Calculated properties

rVV10 predicts that Au₂CaF₈ (C2/m) (remark: doubtful) has a hole mass (harmonic mean over directions) of 4.431 m_e.